DFT-PBEsol gives PtAu4Ag (Cmc2_1, orthorhombic) a lowest optical phonon frequency at Γ (imaginary shown as negative) of 35.80 cm-1.

DFT-r2SCAN gives MgY2Te4 (C2/m, monoclinic) a ΔHf of -1.50 eV/atom.

DFT-PBEsol gives the (10-10) facet of YPo (Fm-3m, cubic) (3.8 Å slab) an E_vac − EF of 3.80 eV.

DFT-PBEsol gives a neutral Hf_Fe center (14-fold site) in Hf3TaFe4 (P4/mmm, tetragonal) (cell size N_atoms = 32) (remark: doubtful) a net spin magnetisation per cell of 2.063 μ_B.